Simulation summary

At the r2SCANh level, TmAgS2 in I4_1md (remark: 4f moments left out) shows a net spin moment of 0.00 μB per atom.
At the r2SCAN level, In4SnSe4 in Pa-3 shows a net spin moment of 0.00 μB per atom.
According to r2SCAN+rVV10, zinc-blende magnesium telluride has a net spin moment of 0.00 μB per atom.
At the r2SCAN level, Fe5Ni7 in P4/mmm shows a net spin moment of 1.58 μB per atom.